First-principles data

According to HSE06, orthorhombic LaGaO3 (Pnma) has a net magnetic moment of 0.00 μB per atom.
At the r2SCAN+D4 level, WTeS (No. 160) shows a net magnetic moment of 0.00 μB per atom.
According to r2SCAN+rVV10, BaSeF6 (No. 166) has a net magnetic moment of 0.00 μB per atom.
According to HSE06+D3, PdPtI4 (No. 15) has a net magnetic moment of 0.00 μB per atom.